Calculated properties

Cd2 Te3 Zn1 (space group Cmc21) by HSE06 (remark: doubtful: it includes the strain energy of another functional's geometry) => alloy formation enthalpy from the P63mc parent compounds ZnTe and CdTe 3.373 meV/atom
Cd5 Te6 Zn1 (space group P31m) by HISS+SOC (remark: doubtful: it includes the strain energy of another functional's geometry) => alloy formation enthalpy from the P63mc parent compounds ZnTe and CdTe 3.761 meV/atom